DFT results

r2SCAN on r2SCAN+rVV10 geometries gives intact adsorbed Mo(NtBu)2(NMe2)2 on α-cristobalite SiO2(101) surface with 4.9 single silanol groups per nm² (coverage 0.61 × 10¹⁴ cm⁻²) an adsorbate-induced vacuum level shift relative to the adsorbate-free surface of -1.13 eV. r2SCAN on r2SCAN+rVV10 geometries gives reacted Si2Cl6 (split into Cl5FSi2 (with F from the slab, on Hf) and Cl (on Hf)) on amorphous HfO2 bearing 6.7 fluorine atoms per square nanometer (coverage 0.84 × 10¹⁴ cm⁻²) (remark: one small patch, and a learned potential made the glass; the surface is metastable, as it has a lower form; other products may be lower) an adsorbate-induced vacuum level shift relative to the adsorbate-free surface of -0.44 eV. r2SCAN on r2SCAN+rVV10 geometries gives reacted SiH2Cl2 (split into ClH2Si (on O and Ti) and Cl (on Ti)) on bare anatase TiO2(101) (coverage 0.86 per nm²) (remark: other products may be lower) an adsorbate-induced vacuum level shift relative to the adsorbate-free surface of 0.21 eV. r2SCAN on r2SCAN+rVV10 geometries gives the adsorbed product of the step O-H* + Ga2Cl6 → O-Ga2Cl5* + HCl on hydroxylated α-Al2O3 (0001) facet with bridge-bonded OH at a surface concentration of 15.3/nm² (coverage 0.73 × 10¹⁴ cm⁻²) (remark: the product may have lower forms) an adsorbate-induced vacuum level shift relative to the adsorbate-free surface of 2.14 eV.